Si(100)-(2×1):F with one F on each dimer atom, etch step (*Si)2(*SiF)SiF → the surface without it + SiF2(g) (SiF2 leaving, with its neighbour's F), 1.18 nm² supercell / r²SCAN+rVV10 (remark: for the first to leave a perfect terrace; other bonds change too) / zero-point correction to the reaction energy (to the separated products) -0.13 eV